Computed values

At the PBEsol ΔSCF on r2SCAN+rVV10 geometries level, a surface Hf atom (bonded to 4 F and 4 O; 2.2 Å below the adsorbate-free surface's top heavy atom; one of 2 alike) beside intact adsorbed pyridine on surface-fluorinated (-111)-oriented monoclinic HfO2 (fluorine areal density 18.3 nm⁻²) (surface coverage 0.76 nm⁻²) (remark: its lab check passed, but had no case like this; the surface is metastable, as it has a lower form; a bond of the surface opens; less sure for a transition metal in a compound) shows a Hf 4f7/2 core-level shift with respect to the substrate line of 0.87 eV. According to rev-vdW-DF2, the reaction SiCl2I2* → SiCl2I* + I* on Si-terminated ZrSi2(021) (axes c < a < b) (remark: not checked against measurements) has a surface reaction energy ΔE, each adsorbate in its own cell of -1.76 eV.